Compound, Symmetry, Case, Functional, Remark, Result
InPt4La, F-43m, crystal structure from r2SCAN, r²SCAN+SOC + Boltzmann transport with a constant relaxation time, the same calculation in r2SCAN missed its lab check on Hall coefficients for a constant mean free path; the mean Hall coefficient's sign depends on the scattering that is assumed, "ordinary Hall effect (OHE) coefficient at 295 K (weak field, negative for electrons) 5.07 ×10⁻¹⁰ m³/C"
C15 TaV2, Fd-3m, -, r²SCAN + Boltzmann transport with electron-phonon scattering, this method missed its lab check on Hall coefficients for a constant mean free path; the mean free path is too short for Boltzmann transport to be reliable, "ordinary Hall effect (OHE) coefficient at 295 K (weak field, negative for electrons) 4.18 ×10⁻¹⁰ m³/C; 295 K carrier Hall mobility (phonon scattering only) 3.5 cm²/(V s)"
In3Lu5, P63/mcm, crystal structure from r2SCAN, r²SCAN + Boltzmann transport with a constant mean free path, "this method missed its lab check; a lower, magnetic state may exist; a component's sign depends on the scattering that is assumed; the bands' parts of the mean Hall coefficient nearly cancel, so unequal scattering could change even its sign", "normal Hall coefficient at 295 K (low field along a, negative for n-type conduction) 4.43 ×10⁻¹⁰ m³/C; low-field ordinary Hall coeff. (295 K, B ∥ c, n-type negative) -0.656 ×10⁻¹⁰ m³/C; direction-averaged ordinary low-field Hall coefficient R_H at 295 K (negative for electrons) 2.74 ×10⁻¹⁰ m³/C"
BiPd, P21/c, r2SCAN-optimized geometry with lattice parameters a < c < b, HSE06 + Boltzmann transport with a constant relaxation time, the same calculation in r2SCAN missed its lab check on Hall coefficients for a constant mean free path, direction-averaged ordinary low-field Hall coefficient R_H at 295 K (negative for electrons) 0.875 ×10⁻¹⁰ m³/C
Ni2CaSi2, I4/mmm, crystal structure from r2SCAN, LAK + Boltzmann transport with a constant mean free path, the same calculation in r2SCAN missed its lab check, "normal Hall coefficient at 295 K (low field along a, negative for n-type conduction) 0.211 ×10⁻¹⁰ m³/C; low-field ordinary Hall coeff. (295 K, B ∥ c, n-type negative) 0.971 ×10⁻¹⁰ m³/C; direction-averaged ordinary low-field Hall coefficient R_H at 295 K (negative for electrons) 0.464 ×10⁻¹⁰ m³/C"
Mo, Im-3m, crystal structure from r2SCAN, r²SCAN+SOC + Boltzmann transport with a constant relaxation time, the same calculation in r2SCAN missed its lab check on Hall coefficients for a constant mean free path; the mean Hall coefficient's sign depends on the scattering that is assumed, "ordinary Hall effect (OHE) coefficient at 295 K (weak field, negative for electrons) 0.976 ×10⁻¹⁰ m³/C"
Mo3S3Br, R-3, crystal structure from r2SCAN, HSE06 + Boltzmann transport with a constant mean free path, the same calculation in r2SCAN missed its lab check; a component's sign depends on the scattering that is assumed, "normal Hall coefficient at 295 K (low field along a, negative for n-type conduction) 0.733 ×10⁻¹⁰ m³/C; low-field ordinary Hall coeff. (295 K, B ∥ c, n-type negative) -4.03 ×10⁻¹⁰ m³/C; direction-averaged ordinary low-field Hall coefficient R_H at 295 K (negative for electrons) -0.854 ×10⁻¹⁰ m³/C"
Sr2Pd3P3, Immm, "r2SCAN structure, axes a < b < c", HSE06 + Boltzmann transport with a constant mean free path, the same calculation in r2SCAN missed its lab check; a component's sign depends on the scattering that is assumed; so anisotropic that a polycrystal's value can lie far from the mean, "normal Hall coefficient at 295 K (low field along a, negative for n-type conduction) 4.22 ×10⁻¹⁰ m³/C; initial slope dρ_H/dB of the ordinary Hall resistivity for B ∥ b at 295 K (negative if electron-like) 9.98 ×10⁻¹⁰ m³/C; low-field ordinary Hall coeff. (295 K, B ∥ c, n-type negative) 1.28 ×10⁻¹⁰ m³/C; direction-averaged ordinary low-field Hall coefficient R_H at 295 K (negative for electrons) 5.16 ×10⁻¹⁰ m³/C"
WAl5, P6322, crystal structure from r2SCAN, HSE06 + Boltzmann transport with a constant mean free path, the same calculation in r2SCAN missed its lab check, "normal Hall coefficient at 295 K (low field along a, negative for n-type conduction) -4.90 ×10⁻¹⁰ m³/C; low-field ordinary Hall coeff. (295 K, B ∥ c, n-type negative) 0.071 ×10⁻¹⁰ m³/C; direction-averaged ordinary low-field Hall coefficient R_H at 295 K (negative for electrons) -3.25 ×10⁻¹⁰ m³/C"
In2RuLi, Fm-3m, crystal structure from r2SCAN, PBEsol + Boltzmann transport with a constant relaxation time, the same calculation in r2SCAN missed its lab check on Hall coefficients for a constant mean free path; the mean Hall coefficient's sign depends on the scattering that is assumed, "ordinary Hall effect (OHE) coefficient at 295 K (weak field, negative for electrons) 0.726 ×10⁻¹⁰ m³/C"
RuLuGe, Pnma, "after r2SCAN structural relaxation, unit cell with b < a < c", r²SCAN + Boltzmann transport with a constant relaxation time, this method missed its lab check on Hall coefficients for a constant mean free path; so anisotropic that a polycrystal's value can lie far from the mean, "normal Hall coefficient at 295 K (low field along a, negative for n-type conduction) 1.79 ×10⁻¹⁰ m³/C; initial slope dρ_H/dB of the ordinary Hall resistivity for B ∥ b at 295 K (negative if electron-like) 4.60 ×10⁻¹⁰ m³/C; low-field ordinary Hall coeff. (295 K, B ∥ c, n-type negative) 4.34 ×10⁻¹⁰ m³/C; direction-averaged ordinary low-field Hall coefficient R_H at 295 K (negative for electrons) 3.58 ×10⁻¹⁰ m³/C"
Rh2Sb, Pnma, "after r2SCAN structural relaxation, unit cell with b < a < c", LAK + Boltzmann transport with a constant mean free path, the same calculation in r2SCAN missed its lab check, "normal Hall coefficient at 295 K (low field along a, negative for n-type conduction) 1.82 ×10⁻¹⁰ m³/C; initial slope dρ_H/dB of the ordinary Hall resistivity for B ∥ b at 295 K (negative if electron-like) 7.11 ×10⁻¹⁰ m³/C; low-field ordinary Hall coeff. (295 K, B ∥ c, n-type negative) 1.78 ×10⁻¹⁰ m³/C; direction-averaged ordinary low-field Hall coefficient R_H at 295 K (negative for electrons) 3.57 ×10⁻¹⁰ m³/C"
Pd5Ba2Ge4, Cmce, "after r2SCAN structural relaxation, unit cell with c < a < b", PBEsol + Boltzmann transport with a constant relaxation time, the same calculation in r2SCAN missed its lab check on Hall coefficients for a constant mean free path; so anisotropic that a polycrystal's value can lie far from the mean, "normal Hall coefficient at 295 K (low field along a, negative for n-type conduction) -2.13 ×10⁻¹⁰ m³/C; initial slope dρ_H/dB of the ordinary Hall resistivity for B ∥ b at 295 K (negative if electron-like) 7.74 ×10⁻¹⁰ m³/C; low-field ordinary Hall coeff. (295 K, B ∥ c, n-type negative) 8.89 ×10⁻¹⁰ m³/C; direction-averaged ordinary low-field Hall coefficient R_H at 295 K (negative for electrons) 4.83 ×10⁻¹⁰ m³/C"
PdNiGe, P4/nmm, crystal structure from r2SCAN, HSE06 + Boltzmann transport with a constant relaxation time, the same calculation in r2SCAN missed its lab check on Hall coefficients for a constant mean free path; the mean Hall coefficient's sign depends on the scattering that is assumed, "normal Hall coefficient at 295 K (low field along a, negative for n-type conduction) -2.04 ×10⁻¹⁰ m³/C; low-field ordinary Hall coeff. (295 K, B ∥ c, n-type negative) -0.261 ×10⁻¹⁰ m³/C; direction-averaged ordinary low-field Hall coefficient R_H at 295 K (negative for electrons) -1.45 ×10⁻¹⁰ m³/C"
rocksalt YSb, Fm-3m, crystal structure from r2SCAN, PBEsol + Boltzmann transport with a constant relaxation time, "the same calculation in r2SCAN missed its lab check on Hall coefficients for a constant mean free path; without dispersion, so weakly bound layers or chains may lie too far apart; the mean Hall coefficient's sign depends on the scattering that is assumed", "ordinary Hall effect (OHE) coefficient at 295 K (weak field, negative for electrons) 0.557 ×10⁻¹⁰ m³/C"
Ta2N, P-3m1, -, r²SCAN + Boltzmann transport with electron-phonon scattering, this method missed its lab check on Hall coefficients for a constant mean free path, "normal Hall coefficient at 295 K (low field along a, negative for n-type conduction) -1.30 ×10⁻¹⁰ m³/C; low-field ordinary Hall coeff. (295 K, B ∥ c, n-type negative) -1.27 ×10⁻¹⁰ m³/C; direction-averaged ordinary low-field Hall coefficient R_H at 295 K (negative for electrons) -1.29 ×10⁻¹⁰ m³/C; Hall mobility μ_H limited by electron-phonon scattering (T = 295 K, from orientationally averaged quantities) 7.2 cm²/(V s)"
Lu3Pd4, R-3, r2SCAN structure, r²SCAN+SOC + Boltzmann transport with a constant relaxation time, the same calculation in r2SCAN missed its lab check on Hall coefficients for a constant mean free path; the mean Hall coefficient's sign depends on the scattering that is assumed, "normal Hall coefficient at 295 K (low field along a, negative for n-type conduction) -1.11 ×10⁻¹⁰ m³/C; low-field ordinary Hall coeff. (295 K, B ∥ c, n-type negative) -1.45 ×10⁻¹⁰ m³/C; direction-averaged ordinary low-field Hall coefficient R_H at 295 K (negative for electrons) -1.22 ×10⁻¹⁰ m³/C"
RbGa7, R-3m, r2SCAN structure, r²SCAN + Boltzmann transport with a constant relaxation time, this method missed its lab check on Hall coefficients for a constant mean free path; a component's sign depends on the scattering that is assumed; so anisotropic that a polycrystal's value can lie far from the mean, "normal Hall coefficient at 295 K (low field along a, negative for n-type conduction) -37.0 ×10⁻¹⁰ m³/C; low-field ordinary Hall coeff. (295 K, B ∥ c, n-type negative) 23.4 ×10⁻¹⁰ m³/C; direction-averaged ordinary low-field Hall coefficient R_H at 295 K (negative for electrons) -16.8 ×10⁻¹⁰ m³/C"
HfRh3B, Pm-3m, r2SCAN structure, r²SCAN + Boltzmann transport with a constant relaxation time, "this method missed its lab check on Hall coefficients for a constant mean free path; its Fermi surface is small, so slight doping could change this greatly; it has a gap, or nearly one, in some functional, so may be no metal; the mean Hall coefficient's sign depends on the scattering that is assumed", "ordinary Hall effect (OHE) coefficient at 295 K (weak field, negative for electrons) -311 ×10⁻¹⁰ m³/C"
SnNi2Lu6, Immm, "r²SCAN geometry, a < b < c setting", HSE06 + Boltzmann transport with a constant relaxation time, the same calculation in r2SCAN missed its lab check on Hall coefficients for a constant mean free path, "normal Hall coefficient at 295 K (low field along a, negative for n-type conduction) -22.6 ×10⁻¹⁰ m³/C; initial slope dρ_H/dB of the ordinary Hall resistivity for B ∥ b at 295 K (negative if electron-like) -4.41 ×10⁻¹⁰ m³/C; low-field ordinary Hall coeff. (295 K, B ∥ c, n-type negative) -7.28 ×10⁻¹⁰ m³/C; direction-averaged ordinary low-field Hall coefficient R_H at 295 K (negative for electrons) -11.4 ×10⁻¹⁰ m³/C"
MgCu2-type Pt2Ba, -, crystal structure from r2SCAN, r²SCAN + Boltzmann transport with a constant mean free path, this method missed its lab check; the mean Hall coefficient's sign depends on the scattering that is assumed, "ordinary Hall effect (OHE) coefficient at 295 K (weak field, negative for electrons) -4.30 ×10⁻¹⁰ m³/C"
Ni2ZrSn, Fm-3m, r2SCAN structure, HSE06 + Boltzmann transport with a constant relaxation time, the same calculation in r2SCAN missed its lab check on Hall coefficients for a constant mean free path, "ordinary Hall effect (OHE) coefficient at 295 K (weak field, negative for electrons) 2.42 ×10⁻¹⁰ m³/C"
Bi3Se4, R-3m, crystal structure from r2SCAN, r²SCAN+SOC + Boltzmann transport with a constant relaxation time, "the same calculation in r2SCAN missed its lab check on Hall coefficients for a constant mean free path; without dispersion, so weakly bound layers or chains may lie too far apart; so anisotropic that a polycrystal's value can lie far from the mean", "normal Hall coefficient at 295 K (low field along a, negative for n-type conduction) -13.2 ×10⁻¹⁰ m³/C; low-field ordinary Hall coeff. (295 K, B ∥ c, n-type negative) 3.97 ×10⁻¹⁰ m³/C; direction-averaged ordinary low-field Hall coefficient R_H at 295 K (negative for electrons) -7.50 ×10⁻¹⁰ m³/C"
Pt2MoSi3, Pmc21, r2SCAN-optimized geometry with lattice parameters a < c < b, PBEsol + Boltzmann transport with a constant relaxation time, the same calculation in r2SCAN missed its lab check on Hall coefficients for a constant mean free path; so anisotropic that a polycrystal's value can lie far from the mean, "normal Hall coefficient at 295 K (low field along a, negative for n-type conduction) -5.96 ×10⁻¹⁰ m³/C; initial slope dρ_H/dB of the ordinary Hall resistivity for B ∥ b at 295 K (negative if electron-like) 1.42 ×10⁻¹⁰ m³/C; low-field ordinary Hall coeff. (295 K, B ∥ c, n-type negative) 1.10 ×10⁻¹⁰ m³/C; direction-averaged ordinary low-field Hall coefficient R_H at 295 K (negative for electrons) -1.15 ×10⁻¹⁰ m³/C"
NiBa2Si3, P-62m, crystal structure from r2SCAN, PBEsol + Boltzmann transport with a constant relaxation time, the same calculation in r2SCAN missed its lab check on Hall coefficients for a constant mean free path; the mean Hall coefficient's sign depends on the scattering that is assumed; so anisotropic that a polycrystal's value can lie far from the mean, "normal Hall coefficient at 295 K (low field along a, negative for n-type conduction) 3.33 ×10⁻¹⁰ m³/C; low-field ordinary Hall coeff. (295 K, B ∥ c, n-type negative) 13.1 ×10⁻¹⁰ m³/C; direction-averaged ordinary low-field Hall coefficient R_H at 295 K (negative for electrons) 6.59 ×10⁻¹⁰ m³/C"
CaNi2Zn3, P6/mmm, r2SCAN structure, LAK + Boltzmann transport with a constant mean free path, the same calculation in r2SCAN missed its lab check; may not be converged; so anisotropic that a polycrystal's value can lie far from the mean, "normal Hall coefficient at 295 K (low field along a, negative for n-type conduction) 2.02 ×10⁻¹⁰ m³/C; low-field ordinary Hall coeff. (295 K, B ∥ c, n-type negative) 1.81 ×10⁻¹⁰ m³/C; direction-averaged ordinary low-field Hall coefficient R_H at 295 K (negative for electrons) 1.95 ×10⁻¹⁰ m³/C"
Cu3AsS4, P-43m, crystal structure from r2SCAN, r²SCAN+SOC + Boltzmann transport with a constant relaxation time, the same calculation in r2SCAN missed its lab check on Hall coefficients for a constant mean free path; the mean Hall coefficient's sign depends on the scattering that is assumed, "ordinary Hall effect (OHE) coefficient at 295 K (weak field, negative for electrons) -5.27 ×10⁻¹⁰ m³/C"
KBi2, Fd-3m, r2SCAN structure, PBEsol + Boltzmann transport with a constant relaxation time, "the same calculation in r2SCAN missed its lab check on Hall coefficients for a constant mean free path; without dispersion, so weakly bound layers or chains may lie too far apart", "ordinary Hall effect (OHE) coefficient at 295 K (weak field, negative for electrons) -0.493 ×10⁻¹⁰ m³/C"
C14 Os2Zr, -, crystal structure from r2SCAN, r²SCAN+SOC + Boltzmann transport with a constant relaxation time, the same calculation in r2SCAN missed its lab check on Hall coefficients for a constant mean free path, "normal Hall coefficient at 295 K (low field along a, negative for n-type conduction) 0.894 ×10⁻¹⁰ m³/C; low-field ordinary Hall coeff. (295 K, B ∥ c, n-type negative) -4.38 ×10⁻¹⁰ m³/C; direction-averaged ordinary low-field Hall coefficient R_H at 295 K (negative for electrons) -0.865 ×10⁻¹⁰ m³/C"
Ag8Ca3, Im-3m, crystal structure from r2SCAN, PBEsol + Boltzmann transport with a constant mean free path, the same calculation in r2SCAN missed its lab check, "ordinary Hall effect (OHE) coefficient at 295 K (weak field, negative for electrons) -4.19 ×10⁻¹⁰ m³/C"
Ga2Rh3La, P6/mmm, crystal structure from r2SCAN, LAK + Boltzmann transport with a constant relaxation time, the same calculation in r2SCAN missed its lab check on Hall coefficients for a constant mean free path; may not be converged; so anisotropic that a polycrystal's value can lie far from the mean, "normal Hall coefficient at 295 K (low field along a, negative for n-type conduction) -0.205 ×10⁻¹⁰ m³/C; low-field ordinary Hall coeff. (295 K, B ∥ c, n-type negative) 11.3 ×10⁻¹⁰ m³/C; direction-averaged ordinary low-field Hall coefficient R_H at 295 K (negative for electrons) 3.65 ×10⁻¹⁰ m³/C"
Ga4Pt13Y6, Im-3m, crystal structure from r2SCAN, r²SCAN+SOC + Boltzmann transport with a constant mean free path, the same calculation in r2SCAN missed its lab check; the mean Hall coefficient's sign depends on the scattering that is assumed, "ordinary Hall effect (OHE) coefficient at 295 K (weak field, negative for electrons) -1.80 ×10⁻¹⁰ m³/C"